When the reaction Cu(hfac)(cod)* + H* → Cu(cod)* + Hhfac* on Al-terminated θ-CuAl2(001) (Hhfac: hexafluoroacetylacetone (enol), cod: 1,5-cyclooctadiene, hfac: hexafluoroacetylacetonate) is calculated with harmonic transition-state theory on rev-vdW-DF2 (remark: this method missed its lab check on barriers; a bond is so stretched that an adsorbate may be little more than its pieces; the barrier may be far too high, as the path may not begin at the reactant's lowest pose; only an estimate, as no saddle converged), the log10 of the forward rate constant in site⁻¹ s⁻¹ at 200 °C and unit coverages is 4.8, the log10 of the forward rate constant in site⁻¹ s⁻¹ at 300 °C and unit coverages is 6.1 and the log10 of the forward rate constant in site⁻¹ s⁻¹ at 400 °C and unit coverages is 7.1. We ran harmonic transition-state theory on rev-vdW-DF2 on the loss of one Cl atom from adsorbed SiCl₃CH₃ to the W(110) surface, leaving SiCl₂CH₃* and Cl* (remark: this method missed its lab check on barriers) and found that its log₁₀ of the forward rate constant kf (s⁻¹) at 200 °C is 10.5, its log₁₀ of the forward rate constant kf (s⁻¹) at 300 °C is 10.8, its log₁₀ of the forward rate constant kf (s⁻¹) at 400 °C is 11.0, its log10 of the backward rate constant in site⁻¹ s⁻¹ at 300 °C and unit coverages is -10.0 and its log10 of the reaction probability per incident gas molecule at 300 °C is -0.4. When the reaction Mo(NH2)(CO)2* → Mo(NH)(CO)2* + H* on Mo/N-terminated β-Mo2N(001) is calculated with harmonic transition-state theory on rev-vdW-DF2 (remark: this method missed its lab check on barriers; the surface itself rearranges), the log₁₀ of the forward rate constant kf (s⁻¹) at 200 °C is -5.6, the log₁₀ of the forward rate constant kf (s⁻¹) at 300 °C is -2.4 and the log₁₀ of the forward rate constant kf (s⁻¹) at 400 °C is -0.1. When the reaction Mo(N(CH3)2)* + H* → Mo* + HN(CH3)2* on Mo(111) is calculated with harmonic transition-state theory on rev-vdW-DF2 (remark: this method missed its lab check on barriers; a lower minimum lies just before the saddle), the log10 of the forward rate constant in site⁻¹ s⁻¹ at 200 °C and unit coverages is -3.0, the log10 of the forward rate constant in site⁻¹ s⁻¹ at 300 °C and unit coverages is -0.1 and the log10 of the forward rate constant in site⁻¹ s⁻¹ at 400 °C and unit coverages is 2.0. When the reaction Al(CH3)3Cl* → Al(CH3)3* + Cl* on Al-terminated RuAl(100) is calculated with harmonic transition-state theory on r²SCAN+rVV10//rev-vdW-DF2 (remark: the same calculation in rev-vdW-DF2 missed its lab check on barriers; an adsorbate has partly split), the log₁₀ of the forward rate constant kf (s⁻¹) at 200 °C is 11.7, the log₁₀ of the forward rate constant kf (s⁻¹) at 300 °C is 11.9 and the log₁₀ of the forward rate constant kf (s⁻¹) at 400 °C is 12.0. When the decomposition of SiF₂N(CH₃)₂* to N(CH₃)₂* + SiF₂* on the Si-terminated (101̄1) facet of hexagonal-phase MoSi₂ is calculated with harmonic transition-state theory on RPBE//rev-vdW-DF2, the log₁₀ of the forward rate constant kf (s⁻¹) at 200 °C is 6.1, the log₁₀ of the forward rate constant kf (s⁻¹) at 300 °C is 7.3, the log₁₀ of the forward rate constant kf (s⁻¹) at 400 °C is 8.2 and the log10 of the backward rate constant in site⁻¹ s⁻¹ at 300 °C and unit coverages is 5.9. When the reaction Me-amd* + H2O* → HMe-amd* + OH* on Ru(10-11) (HMe-amd: N,N'-dimethylacetamidine, Me-amd: N,N'-dimethylacetamidinate) is calculated with harmonic transition-state theory on rev-vdW-DF2 (remark: this method missed its lab check on barriers), the log10 of the forward rate constant in site⁻¹ s⁻¹ at 200 °C and unit coverages is 6.6, the log10 of the forward rate constant in site⁻¹ s⁻¹ at 300 °C and unit coverages is 7.3, the log10 of the forward rate constant in site⁻¹ s⁻¹ at 400 °C and unit coverages is 7.9 and the log10 of the backward rate constant in site⁻¹ s⁻¹ at 300 °C and unit coverages is 6.2. We ran harmonic transition-state theory on r²SCAN+rVV10//rev-vdW-DF2 on the reaction SiH3Cl* → SiH2Cl* + H* on Co/Si-terminated CoSi(100) (remark: the same calculation in rev-vdW-DF2 missed its lab check on barriers; it probably has a faster way to split; the slab's lower magnetic state isn't used) and found that its log₁₀ of the forward rate constant kf (s⁻¹) at 200 °C is 9.9, its log₁₀ of the forward rate constant kf (s⁻¹) at 300 °C is 10.5, its log₁₀ of the forward rate constant kf (s⁻¹) at 400 °C is 11.0, its log10 of the backward rate constant in site⁻¹ s⁻¹ at 300 °C and unit coverages is 8.2 and its log10 of the reaction probability per incident gas molecule at 300 °C is 0.0. When the cleavage of adsorbed SiFI into adsorbed SiF and one I adatom on the Si-terminated (021) face of TiSi₂ in the C49 structure (lattice constants ordered a < c < b) is calculated with harmonic transition-state theory on optB88-vdW//rev-vdW-DF2 (remark: the same calculation in rev-vdW-DF2 missed its lab check on barriers; the saddle has no imaginary mode on a rigid slab; the surface itself rearranges; the barrier may be too low, as DFT didn't follow the whole path), the log₁₀ of the forward rate constant kf (s⁻¹) at 200 °C is 11.4, the log₁₀ of the forward rate constant kf (s⁻¹) at 300 °C is 11.6, the log₁₀ of the forward rate constant kf (s⁻¹) at 400 °C is 11.8 and the log10 of the backward rate constant in site⁻¹ s⁻¹ at 300 °C and unit coverages is 5.9. We ran harmonic transition-state theory on rev-vdW-DF2 on the reaction CHNH₂(a) → CHNH(a) + H(a) on PtSi(011), Si termination, b < a < c axis convention (remark: this method missed its lab check on barriers) and found that its log₁₀ of the forward rate constant kf (s⁻¹) at 200 °C is 5.5, its log₁₀ of the forward rate constant kf (s⁻¹) at 300 °C is 6.8, its log₁₀ of the forward rate constant kf (s⁻¹) at 400 °C is 7.7 and its log10 of the backward rate constant in site⁻¹ s⁻¹ at 300 °C and unit coverages is 5.0. We ran harmonic transition-state theory on RPBE//rev-vdW-DF2 on acetylacetonate release SiI₂OC(CH₃)(CHC(CH₃)(O))* → acac* + SiI₂* on mixed Ni/Si-terminated NiSi(111) (acac: acetylacetonate) and found that its log₁₀ of the forward rate constant kf (s⁻¹) at 200 °C is 5.4, its log₁₀ of the forward rate constant kf (s⁻¹) at 300 °C is 6.8 and its log₁₀ of the forward rate constant kf (s⁻¹) at 400 °C is 7.9. When *CHCHCHCCH → *CHCHCHC + *CH on the Si-terminated (111) facet of CoSi₂ is calculated with harmonic transition-state theory on r²SCAN+rVV10//rev-vdW-DF2 (remark: the same calculation in rev-vdW-DF2 missed its lab check on barriers; the surface itself rearranges), the log₁₀ of the forward rate constant kf (s⁻¹) at 200 °C is -11.1, the log₁₀ of the forward rate constant kf (s⁻¹) at 300 °C is -6.9, the log₁₀ of the forward rate constant kf (s⁻¹) at 400 °C is -3.9 and the log10 of the backward rate constant in site⁻¹ s⁻¹ at 300 °C and unit coverages is 5.3. When hydrogen transfer from CH₂CCHC* to the Sc/Si-terminated ScSi(010) surface (c < a < b axis convention) to give CH₂CCC* and H* is calculated with harmonic transition-state theory on rev-vdW-DF2 (remark: this method missed its lab check on barriers), the log₁₀ of the forward rate constant kf (s⁻¹) at 200 °C is 2.4, the log₁₀ of the forward rate constant kf (s⁻¹) at 300 °C is 4.2, the log₁₀ of the forward rate constant kf (s⁻¹) at 400 °C is 5.5 and the log10 of the backward rate constant in site⁻¹ s⁻¹ at 300 °C and unit coverages is 4.9. When the reaction O2* → 2 O* on Ru/Si-terminated CsCl-type RuSi(110) precovered with 13.4 O per nm² (A = 0.97 nm²) is calculated with harmonic transition-state theory on r²SCAN+rVV10//rev-vdW-DF2 (remark: the same calculation in rev-vdW-DF2 missed its lab check on clean surfaces' barriers; the surface itself rearranges; the layer rearranges into a higher form than its reference, and a lower one may exist; an adsorbed state may be short-lived; it may split as it lands; the layer has a lower arrangement that the search missed; may include a further rebuilding of the surface; the path may rise further; only an estimate, as no saddle converged), the log₁₀ of the forward rate constant kf (s⁻¹) at 200 °C is 13.0, the log₁₀ of the forward rate constant kf (s⁻¹) at 300 °C is 13.0 and the log₁₀ of the forward rate constant kf (s⁻¹) at 400 °C is 13.0. We ran harmonic transition-state theory on r²SCAN+rVV10//rev-vdW-DF2 on the reaction AlF* + H* → Al* + HF* on Al/Ir-terminated IrAl(110) (remark: the same calculation in rev-vdW-DF2 missed its lab check on barriers; no saddle was found on the path) and found that its log10 of the forward rate constant in site⁻¹ s⁻¹ at 200 °C and unit coverages is -17.8, its log10 of the forward rate constant in site⁻¹ s⁻¹ at 300 °C and unit coverages is -12.3 and its log10 of the forward rate constant in site⁻¹ s⁻¹ at 400 °C and unit coverages is -8.5. When dissociation of adsorbed BHOC(CH₃)(CHC(CH₃)(O)) into acac* and BH* on Ir(111) (acac: acetylacetonate) is calculated with harmonic transition-state theory on r²SCAN+rVV10//rev-vdW-DF2 (remark: the same calculation in rev-vdW-DF2 missed its lab check on barriers), the log₁₀ of the forward rate constant kf (s⁻¹) at 200 °C is 6.1, the log₁₀ of the forward rate constant kf (s⁻¹) at 300 °C is 7.3, the log₁₀ of the forward rate constant kf (s⁻¹) at 400 °C is 8.1 and the log10 of the backward rate constant in site⁻¹ s⁻¹ at 300 °C and unit coverages is 6.7. We ran harmonic transition-state theory on r²SCAN+rVV10//rev-vdW-DF2 on the dissociation step *CH₃CH → *CH₃ + *CH on the (110) facet of RhAl terminated by both Al and Rh (remark: the same calculation in rev-vdW-DF2 missed its lab check on barriers) and found that its log₁₀ of the forward rate constant kf (s⁻¹) at 200 °C is -1.6, its log₁₀ of the forward rate constant kf (s⁻¹) at 300 °C is 1.0, its log₁₀ of the forward rate constant kf (s⁻¹) at 400 °C is 2.8 and its log10 of the backward rate constant in site⁻¹ s⁻¹ at 300 °C and unit coverages is 2.5. When the formation of 2 NH₂* from N₂H₄* on Rh(111) at a precoverage of 2.0 CH₂CHCH₂ nm⁻² (A = 1.01 nm²) is calculated with harmonic transition-state theory on RPBE//rev-vdW-DF2, the log₁₀ of the forward rate constant kf (s⁻¹) at 200 °C is 8.2, the log₁₀ of the forward rate constant kf (s⁻¹) at 300 °C is 8.9, the log₁₀ of the forward rate constant kf (s⁻¹) at 400 °C is 9.4 and the log10 of the backward rate constant in site⁻¹ s⁻¹ at 300 °C and unit coverages is -1.4. We ran harmonic transition-state theory on optB88-vdW//rev-vdW-DF2 on the reaction chain-C6* → CCCC* + C2* on Ni-terminated δ-Ni2Si(100) (axes b < a < c) (chain-C6: a chain of bare carbon atoms) (remark: the same calculation in rev-vdW-DF2 missed its lab check on barriers) and found that its log₁₀ of the forward rate constant kf (s⁻¹) at 200 °C is -4.5, its log₁₀ of the forward rate constant kf (s⁻¹) at 300 °C is -1.7, its log₁₀ of the forward rate constant kf (s⁻¹) at 400 °C is 0.4 and its log10 of the backward rate constant in site⁻¹ s⁻¹ at 300 °C and unit coverages is 3.4. We ran harmonic transition-state theory on rev-vdW-DF2 on the reaction ScCp2Cl* + AlH3* → ScCp2* + AlH3Cl* on Al/Sc-terminated Al3Sc(111) (remark: this method missed its lab check on barriers; a lower path, on which other bonds change too, may exist; only an estimate, as no saddle converged) and found that its log10 of the forward rate constant in site⁻¹ s⁻¹ at 200 °C and unit coverages is 5.2, its log10 of the forward rate constant in site⁻¹ s⁻¹ at 300 °C and unit coverages is 6.4, its log10 of the forward rate constant in site⁻¹ s⁻¹ at 400 °C and unit coverages is 7.3 and its log10 of the backward rate constant in site⁻¹ s⁻¹ at 300 °C and unit coverages is 9.9. When the loss of one Cl atom from adsorbed SiCl₂(CH₃)₂ to the Cu(111) surface, leaving SiCl(CH₃)₂* and Cl* is calculated with harmonic transition-state theory on r²SCAN+rVV10//rev-vdW-DF2 (remark: the same calculation in rev-vdW-DF2 missed its lab check on barriers), the log₁₀ of the forward rate constant kf (s⁻¹) at 200 °C is 3.3, the log₁₀ of the forward rate constant kf (s⁻¹) at 300 °C is 4.9, the log₁₀ of the forward rate constant kf (s⁻¹) at 400 °C is 6.0, the log10 of the backward rate constant in site⁻¹ s⁻¹ at 300 °C and unit coverages is -0.8 and the log10 of the reaction probability per incident gas molecule at 300 °C is -6.5. When the reaction SiBr2* → SiBr* + Br* on Si-terminated NbSi2(10-12) is calculated with harmonic transition-state theory on rev-vdW-DF2 (remark: this method missed its lab check on barriers), the log₁₀ of the forward rate constant kf (s⁻¹) at 200 °C is 11.8, the log₁₀ of the forward rate constant kf (s⁻¹) at 300 °C is 11.9, the log₁₀ of the forward rate constant kf (s⁻¹) at 400 °C is 12.0, the log10 of the backward rate constant in site⁻¹ s⁻¹ at 300 °C and unit coverages is 3.5 and the log10 of the reaction probability per incident gas molecule at 300 °C is 0.0. We ran harmonic transition-state theory on r²SCAN+rVV10//rev-vdW-DF2 on the reaction CH3NCH* → CH3N* + CH* on Si-terminated TiSi(210) (axes b < c < a) (remark: the same calculation in rev-vdW-DF2 missed its lab check on barriers) and found that its log₁₀ of the forward rate constant kf (s⁻¹) at 200 °C is 5.2, its log₁₀ of the forward rate constant kf (s⁻¹) at 300 °C is 6.6, its log₁₀ of the forward rate constant kf (s⁻¹) at 400 °C is 7.7 and its log10 of the backward rate constant in site⁻¹ s⁻¹ at 300 °C and unit coverages is -2.8. When the reaction C2H4* → 2 CH2* on Ni(111) is calculated with harmonic transition-state theory on rev-vdW-DF2 (remark: this method missed its lab check on barriers), the log₁₀ of the forward rate constant kf (s⁻¹) at 200 °C is 3.8, the log₁₀ of the forward rate constant kf (s⁻¹) at 300 °C is 5.4, the log₁₀ of the forward rate constant kf (s⁻¹) at 400 °C is 6.5, the log10 of the backward rate constant in site⁻¹ s⁻¹ at 300 °C and unit coverages is 7.7 and the log10 of the reaction probability per incident gas molecule at 300 °C is -1.6.